With revPBE, we obtain for Sn<sub>7</sub>Si<sub>5</sub> [P3m1] (under biaxial strain of -3% in the (0001) plane, other dimensions fixed) a calculated band-gap energy of 0.0 eV. With PET-OMat-S (machine-learned potential), we obtain for Sc<sub>2</sub>AlN<sub>3</sub> [P-3m1] (lattice fixed to that of Sc<sub>2</sub>GaN<sub>3</sub>) a c<sub>44</sub> of 108.0 GPa, a Poisson's ratio (Hill) of 0.233, a polycrystalline longitudinal elastic wave velocity v<sub>l</sub> of 8.966 km s⁻¹, a polycrystalline transverse sound velocity of 5.291 km s⁻¹ and an elastic Debye temperature θ<sub>D</sub> of 785.8 K. With DFT (PBE), we obtain for HgMg3S3Se [P3m1] a volume of 25 Å3/atom. Calculations on BaSrZr2O6 [Fm-3m] with optB88-vdW yield a calculated direct gap E<sub>g</sub>,dir of 3.170 eV.